First-principles data

TaTiMo2P4 (tantalum titanium molybdenum phosphide) (space group Pmm2)
functional: PET-OMAD-S (machine-learned potential)
volume per atom: 14.6 Å³ per atom